{"formula": "amorphous In-Ga-Zn-O (In:Ga:Zn = 1:4:1)", "case": "O atom (neighbours Zn at 1.95 Å (which has 5 O), Ga at 1.98 Å (5 O), Ga at 1.99 Å (5 O), Ga at 2.02 Å (5 O)), defect-free, quenched sample 6, 1 eV broadening, energy scale calibrated to ZnO's measured peak", "xc": "LAK with a full core hole on r2SCAN geometries", "remark": "not checked against measurements; a learned potential made the glass", "cross section at the 1st of 2 maxima in the O K-edge NEXAFS spectrum [Mb]": 1.31, "peak absorption cross section at the oxygen K edge (2nd peak out of 2) [Mb]": 0.87}
{"formula": "amorphous In-Zn oxide (In:Zn = 5:1)", "case": "O atom (neighbours In at 2.10 Å (which has 5 O), In at 2.14 Å (5 O), In at 2.19 Å (5 O); 3.18 Å from the defect) at an O vacancy (charge +2; the missing O was bonded to 3 In; nearest metals In at 2.3 Å, In at 2.5 Å, In at 3.2 Å, In at 3.6 Å and In at 3.7 Å), 1 eV broadening, energy scale calibrated to ZnO's measured peak", "xc": "r2SCAN with half a core hole", "remark": "not checked against measurements; a learned potential made the glass; includes a lasting rearrangement of the glass", "cross section at the 1st of 5 maxima in the O K-edge NEXAFS spectrum [Mb]": 0.73, "peak absorption cross section at the oxygen K edge (2nd peak out of 5) [Mb]": 0.89, "O K-edge XAS peak height (absolute cross section, 3rd of 5 peaks) [Mb]": 0.84, "peak absorption cross section σ_peak at the oxygen K edge (4th peak out of 5) [Mb]": 0.78, "peak absorption cross section σ_peak at the oxygen K edge (5th peak out of 5) [Mb]": 0.43}
{"formula": "non-crystalline In-Ga oxide of metal composition In:Ga = 1:2", "case": "O atom (neighbours Ga at 1.82 Å (which has 4 O), Ga at 1.87 Å (4 O), In at 2.14 Å (5 O)), defect-free, quenched sample 7, 1 eV broadening, energy scale calibrated to ZnO's measured peak", "xc": "LAK with a full core hole on r2SCAN geometries", "remark": "not checked against measurements; a learned potential made the glass", "cross section at the 1st of 4 maxima in the O K-edge NEXAFS spectrum [Mb]": 0.92, "peak absorption cross section at the oxygen K edge (2nd peak out of 4) [Mb]": 1.07, "O K-edge XAS peak height (absolute cross section, 3rd of 4 peaks) [Mb]": 0.89, "peak absorption cross section σ_peak at the oxygen K edge (4th peak out of 4) [Mb]": 0.60}
{"formula": "a-InGaZnO₄ (cooling rate 3 K/ps)", "case": "O atom (of a hydroxyl; neighbours Zn at 2.01 Å (which has 4 O), In at 2.28 Å (6 O), In at 2.30 Å (5 O); H at 0.987 Å; 0.99 Å from the defect) at interstitial H (charge +1; as a hydroxyl; nearest metals Zn at 2.4 Å, In at 2.6 Å, In at 2.7 Å, Zn at 2.9 Å and Zn at 3.0 Å), 1 eV broadening, energy scale calibrated to ZnO's measured peak", "xc": "r2SCAN with a full core hole", "remark": "not checked against measurements; a learned potential made the glass", "cross section at the 1st of 3 maxima in the O K-edge NEXAFS spectrum [Mb]": 1.03, "peak absorption cross section at the oxygen K edge (2nd peak out of 3) [Mb]": 1.22, "O K-edge XAS peak height (absolute cross section, 3rd of 3 peaks) [Mb]": 0.39}
{"formula": "amorphous In-Ga-Zn-O (In:Ga:Zn = 1:2:1)", "case": "O atom (neighbours Ga at 1.85 Å (which has 4 O), Ga at 1.90 Å (5 O), Ga at 2.05 Å (5 O)), defect-free, quenched sample 8, 1 eV broadening, energy scale calibrated to ZnO's measured peak", "xc": "r2SCAN with a full core hole", "remark": "not checked against measurements; a learned potential made the glass", "cross section at the 1st of 3 maxima in the O K-edge NEXAFS spectrum [Mb]": 1.08, "peak absorption cross section at the oxygen K edge (2nd peak out of 3) [Mb]": 0.71, "O K-edge XAS peak height (absolute cross section, 3rd of 3 peaks) [Mb]": 0.44}
{"formula": "amorphous Ga-Zn oxide (Ga:Zn = 2:1)", "case": "O atom (neighbours Ga at 1.83 Å (which has 4 O), Ga at 1.89 Å (5 O), Zn at 1.94 Å (4 O)), defect-free, quenched sample 6, 1 eV broadening, energy scale calibrated to ZnO's measured peak", "xc": "r2SCAN with half a core hole", "remark": "not checked against measurements; a learned potential made the glass", "cross section at the 1st of 4 maxima in the O K-edge NEXAFS spectrum [Mb]": 1.05, "peak absorption cross section at the oxygen K edge (2nd peak out of 4) [Mb]": 1.09, "O K-edge XAS peak height (absolute cross section, 3rd of 4 peaks) [Mb]": 1.06, "peak absorption cross section σ_peak at the oxygen K edge (4th peak out of 4) [Mb]": 0.51}
{"formula": "non-crystalline In-Zn oxide of metal composition In:Zn = 2:1", "case": "O atom (neighbours Zn at 1.86 Å (which has 4 O), In at 2.09 Å (5 O), In at 2.09 Å (6 O)), defect-free, quenched sample 6, 1 eV broadening, energy scale calibrated to ZnO's measured peak", "xc": "LAK with a full core hole on r2SCAN geometries", "remark": "not checked against measurements; a learned potential made the glass", "cross section at the 1st of 4 maxima in the O K-edge NEXAFS spectrum [Mb]": 0.93, "peak absorption cross section at the oxygen K edge (2nd peak out of 4) [Mb]": 0.53, "O K-edge XAS peak height (absolute cross section, 3rd of 4 peaks) [Mb]": 0.57, "peak absorption cross section σ_peak at the oxygen K edge (4th peak out of 4) [Mb]": 0.40}
{"formula": "non-crystalline In-Zn oxide of metal composition In:Zn = 1:3", "case": "O atom (neighbours Zn at 1.97 Å (which has 4 O), Zn at 2.00 Å (4 O), Zn at 2.03 Å (4 O), Zn at 2.15 Å (4 O); 2.53 Å from the defect) at an O vacancy (charge +2; the missing O was bonded to 4 Zn; nearest metals Zn at 2.2 Å, Zn at 2.4 Å, Zn at 2.5 Å, Zn at 2.8 Å and Zn at 3.5 Å), 1 eV broadening, energy scale calibrated to ZnO's measured peak", "xc": "r2SCAN with half a core hole", "remark": "not checked against measurements; a learned potential made the glass", "cross section at the 1st of 2 maxima in the O K-edge NEXAFS spectrum [Mb]": 1.29, "peak absorption cross section at the oxygen K edge (2nd peak out of 2) [Mb]": 0.56}
{"formula": "amorphous In-Ga-Zn oxide (In:Ga:Zn = 2:1:2)", "case": "O atom (neighbours Ga at 1.91 Å (which has 5 O), Zn at 1.97 Å (4 O), Zn at 2.01 Å (5 O), Zn at 2.06 Å (4 O)), defect-free, quenched sample 5, 1 eV broadening, energy scale calibrated to ZnO's measured peak", "xc": "r2SCAN with half a core hole", "remark": "not checked against measurements; a learned potential made the glass", "cross section at the 1st of 3 maxima in the O K-edge NEXAFS spectrum [Mb]": 1.10, "peak absorption cross section at the oxygen K edge (2nd peak out of 3) [Mb]": 0.88, "O K-edge XAS peak height (absolute cross section, 3rd of 3 peaks) [Mb]": 0.65}
{"formula": "amorphous In-Ga-Zn-O (In:Ga:Zn = 1:3:2)", "case": "mean spectrum of 8 random O atoms, defect-free, quenched sample 8, 1 eV broadening, energy scale calibrated to ZnO's measured peak", "xc": "r2SCAN with a full core hole", "remark": "not checked against measurements; a learned potential made the glass", "cross section at the 1st of 3 maxima in the O K-edge NEXAFS spectrum [Mb]": 1.06, "peak absorption cross section at the oxygen K edge (2nd peak out of 3) [Mb]": 0.93, "O K-edge XAS peak height (absolute cross section, 3rd of 3 peaks) [Mb]": 0.37}
{"formula": "amorphous In-Ga-Zn oxide (In:Ga:Zn = 10:1:1)", "case": "mean spectrum of 8 random O atoms, defect-free, quenched sample 7, 1 eV broadening, energy scale calibrated to ZnO's measured peak", "xc": "r2SCAN with a full core hole", "remark": "not checked against measurements; a learned potential made the glass", "cross section at the 1st of 2 maxima in the O K-edge NEXAFS spectrum [Mb]": 0.91, "peak absorption cross section at the oxygen K edge (2nd peak out of 2) [Mb]": 0.73}
{"formula": "amorphous In-Ga-Zn oxide (In:Ga:Zn = 1:1:2)", "case": "O atom (neighbours Zn at 1.95 Å (which has 4 O), In at 2.12 Å (6 O), In at 2.14 Å (5 O), In at 2.29 Å (6 O)), defect-free, quenched sample 7, 1 eV broadening, energy scale calibrated to ZnO's measured peak", "xc": "r2SCAN with a full core hole", "remark": "not checked against measurements; a learned potential made the glass", "cross section at the 1st of 3 maxima in the O K-edge NEXAFS spectrum [Mb]": 0.85, "peak absorption cross section at the oxygen K edge (2nd peak out of 3) [Mb]": 0.80, "O K-edge XAS peak height (absolute cross section, 3rd of 3 peaks) [Mb]": 0.64}
{"formula": "amorphous In-Ga-Zn-O (In:Ga:Zn = 2:2:1)", "case": "O atom (neighbours Ga at 1.84 Å (which has 4 O), Ga at 1.88 Å (4 O), In at 2.14 Å (6 O)), defect-free, quenched sample 8, 1 eV broadening, energy scale calibrated to ZnO's measured peak", "xc": "r2SCAN with half a core hole", "remark": "not checked against measurements; a learned potential made the glass", "cross section at the 1st of 2 maxima in the O K-edge NEXAFS spectrum [Mb]": 1.04, "peak absorption cross section at the oxygen K edge (2nd peak out of 2) [Mb]": 1.19}
{"formula": "amorphous In-Ga-Zn oxide (In:Ga:Zn = 4:1:1)", "case": "O atom (neighbours Ga at 1.94 Å (which has 5 O), In at 2.11 Å (5 O), In at 2.13 Å (5 O)), defect-free, quenched sample 5, 1 eV broadening, energy scale calibrated to ZnO's measured peak", "xc": "LAK with a full core hole on r2SCAN geometries", "remark": "not checked against measurements; a learned potential made the glass", "cross section at the 1st of 4 maxima in the O K-edge NEXAFS spectrum [Mb]": 0.65, "peak absorption cross section at the oxygen K edge (2nd peak out of 4) [Mb]": 0.77, "O K-edge XAS peak height (absolute cross section, 3rd of 4 peaks) [Mb]": 0.72, "peak absorption cross section σ_peak at the oxygen K edge (4th peak out of 4) [Mb]": 0.39}
{"formula": "non-crystalline Ga-Zn oxide of metal composition Ga:Zn = 1:1", "case": "O atom (neighbours Ga at 1.90 Å (which has 4 O), Zn at 1.99 Å (4 O), Zn at 2.15 Å (5 O), Zn at 2.21 Å (4 O); 2.55 Å from the defect) at an O vacancy (charge 0; the missing O was bonded to 2 Ga and 1 Zn; nearest metals Zn at 1.5 Å, Ga at 1.6 Å, Ga at 2.5 Å, Zn at 3.0 Å and Ga at 3.3 Å), 1 eV broadening, energy scale calibrated to ZnO's measured peak", "xc": "r2SCAN with a full core hole", "remark": "not checked against measurements; a learned potential made the glass", "cross section at the 1st of 4 maxima in the O K-edge NEXAFS spectrum [Mb]": 1.15, "peak absorption cross section at the oxygen K edge (2nd peak out of 4) [Mb]": 1.10, "O K-edge XAS peak height (absolute cross section, 3rd of 4 peaks) [Mb]": 0.50, "peak absorption cross section σ_peak at the oxygen K edge (4th peak out of 4) [Mb]": 0.48}
{"formula": "amorphous In-Ga-Zn-O (In:Ga:Zn = 3:1:2)", "case": "O atom (neighbours Zn at 1.97 Å (which has 4 O), In at 2.10 Å (6 O), In at 2.19 Å (4 O), In at 2.42 Å (7 O); 3.58 Å from the defect) at an O vacancy (charge 0; the missing O was bonded to 3 In and 1 Ga; nearest metals In at 1.9 Å, In at 2.1 Å, In at 2.3 Å, Ga at 2.9 Å and Zn at 3.3 Å), 1 eV broadening, energy scale calibrated to ZnO's measured peak", "xc": "r2SCAN with a full core hole", "remark": "not checked against measurements; a learned potential made the glass", "cross section at the 1st of 4 maxima in the O K-edge NEXAFS spectrum [Mb]": 0.94, "peak absorption cross section at the oxygen K edge (2nd peak out of 4) [Mb]": 0.84, "O K-edge XAS peak height (absolute cross section, 3rd of 4 peaks) [Mb]": 0.59, "peak absorption cross section σ_peak at the oxygen K edge (4th peak out of 4) [Mb]": 0.38}
{"formula": "amorphous In-Ga oxide (In:Ga = 2:1)", "case": "O atom (of a hydroxyl; neighbours Ga at 2.04 Å (which has 6 O), In at 2.32 Å (5 O), In at 2.39 Å (6 O); H at 0.971 Å; 0.97 Å from the defect) at interstitial H (charge +1; as a hydroxyl; nearest metals Ga at 2.4 Å, In at 2.6 Å, Ga at 2.9 Å, In at 2.9 Å and In at 3.1 Å), 1 eV broadening, energy scale calibrated to ZnO's measured peak", "xc": "LAK with a full core hole on r2SCAN geometries", "remark": "not checked against measurements; a learned potential made the glass", "cross section at the 1st of 3 maxima in the O K-edge NEXAFS spectrum [Mb]": 1.58, "peak absorption cross section at the oxygen K edge (2nd peak out of 3) [Mb]": 0.75, "O K-edge XAS peak height (absolute cross section, 3rd of 3 peaks) [Mb]": 0.67}
{"formula": "non-crystalline In-Zn oxide of metal composition In:Zn = 1:5", "case": "O atom (neighbours Zn at 1.92 Å (which has 5 O), Zn at 1.93 Å (4 O), Zn at 1.95 Å (4 O), Zn at 2.06 Å (5 O)), defect-free, quenched sample 1, 1 eV broadening, energy scale calibrated to ZnO's measured peak", "xc": "LAK with a full core hole on r2SCAN geometries", "remark": "not checked against measurements; a learned potential made the glass", "cross section at the 1st of 2 maxima in the O K-edge NEXAFS spectrum [Mb]": 1.10, "peak absorption cross section at the oxygen K edge (2nd peak out of 2) [Mb]": 0.73}
{"formula": "amorphous In-Ga-Zn-O (In:Ga:Zn = 3:2:1)", "case": "O atom (neighbours Ga at 1.80 Å (which has 4 O), In at 2.15 Å (6 O), In at 2.22 Å (6 O); 2.6 Å from the defect) at an O vacancy (charge 0; the missing O was bonded to 1 In, 2 Ga and 1 Zn; nearest metals Ga at 1.8 Å, In at 1.8 Å, Zn at 2.5 Å, Ga at 2.5 Å and Ga at 3.5 Å), 1 eV broadening, energy scale calibrated to ZnO's measured peak", "xc": "LAK with a full core hole on r2SCAN geometries", "remark": "not checked against measurements; a learned potential made the glass", "cross section at the 1st of 3 maxima in the O K-edge NEXAFS spectrum [Mb]": 1.10, "peak absorption cross section at the oxygen K edge (2nd peak out of 3) [Mb]": 0.92, "O K-edge XAS peak height (absolute cross section, 3rd of 3 peaks) [Mb]": 0.41}
{"formula": "amorphous In-Ga-Zn oxide (In:Ga:Zn = 2:1:3)", "case": "O atom (neighbours Ga at 1.91 Å (which has 4 O), Zn at 2.00 Å (4 O), Zn at 2.11 Å (4 O), In at 2.17 Å (4 O)), defect-free, quenched sample 3, 1 eV broadening, energy scale calibrated to ZnO's measured peak", "xc": "r2SCAN with a full core hole", "remark": "not checked against measurements; a learned potential made the glass", "cross section at the 1st of 4 maxima in the O K-edge NEXAFS spectrum [Mb]": 1.06, "peak absorption cross section at the oxygen K edge (2nd peak out of 4) [Mb]": 1.09, "O K-edge XAS peak height (absolute cross section, 3rd of 4 peaks) [Mb]": 0.66, "peak absorption cross section σ_peak at the oxygen K edge (4th peak out of 4) [Mb]": 0.40}
{"formula": "non-crystalline Ga-Zn oxide of metal composition Ga:Zn = 5:1", "case": "O atom (of a hydroxyl; neighbours Ga at 1.85 Å (which has 4 O), Zn at 2.12 Å (4 O); H at 0.982 Å; 0.98 Å from the defect) at interstitial H (charge +1; as a hydroxyl; nearest metals Ga at 2.3 Å, Zn at 2.4 Å, Zn at 2.8 Å, Ga at 3.0 Å and Ga at 3.3 Å), 1 eV broadening, energy scale calibrated to ZnO's measured peak", "xc": "LAK with a full core hole on r2SCAN geometries", "remark": "not checked against measurements; a learned potential made the glass", "cross section at the 1st of 2 maxima in the O K-edge NEXAFS spectrum [Mb]": 1.29, "peak absorption cross section at the oxygen K edge (2nd peak out of 2) [Mb]": 0.83}
{"formula": "non-crystalline Ga-Zn oxide of metal composition Ga:Zn = 1:5", "case": "O atom (neighbours Zn at 1.90 Å (which has 4 O), Zn at 1.96 Å (4 O), Zn at 1.97 Å (4 O), Zn at 2.03 Å (4 O)), defect-free, quenched sample 4, 1 eV broadening, energy scale calibrated to ZnO's measured peak", "xc": "r2SCAN with a full core hole", "remark": "not checked against measurements; a learned potential made the glass", "cross section at the 1st of 3 maxima in the O K-edge NEXAFS spectrum [Mb]": 0.94, "peak absorption cross section at the oxygen K edge (2nd peak out of 3) [Mb]": 0.86, "O K-edge XAS peak height (absolute cross section, 3rd of 3 peaks) [Mb]": 0.87}
{"formula": "non-crystalline In-Ga oxide of metal composition In:Ga = 1:5", "case": "O atom (neighbours Ga at 1.82 Å (which has 4 O), Ga at 1.86 Å (4 O), In at 2.23 Å (6 O)), defect-free, quenched sample 3, 1 eV broadening, energy scale calibrated to ZnO's measured peak", "xc": "r2SCAN with a full core hole", "remark": "not checked against measurements; a learned potential made the glass", "cross section at the 1st of 3 maxima in the O K-edge NEXAFS spectrum [Mb]": 1.23, "peak absorption cross section at the oxygen K edge (2nd peak out of 3) [Mb]": 0.99, "O K-edge XAS peak height (absolute cross section, 3rd of 3 peaks) [Mb]": 0.74}
{"formula": "amorphous In-Ga-Zn-O (In:Ga:Zn = 2:1:1)", "case": "O atom (neighbours Ga at 1.97 Å (which has 4 O), Ga at 1.99 Å (4 O), Zn at 2.11 Å (4 O), In at 2.30 Å (6 O); 2.21 Å from the defect) at an O vacancy (charge +2; the missing O was bonded to 1 In, 1 Ga and 1 Zn; nearest metals Ga at 2.1 Å, Zn at 2.1 Å, In at 2.3 Å, In at 3.7 Å and In at 3.8 Å), 1 eV broadening, energy scale calibrated to ZnO's measured peak", "xc": "LAK with a full core hole on r2SCAN geometries", "remark": "not checked against measurements; a learned potential made the glass", "cross section at the 1st of 3 maxima in the O K-edge NEXAFS spectrum [Mb]": 1.44, "peak absorption cross section at the oxygen K edge (2nd peak out of 3) [Mb]": 0.55, "O K-edge XAS peak height (absolute cross section, 3rd of 3 peaks) [Mb]": 0.47}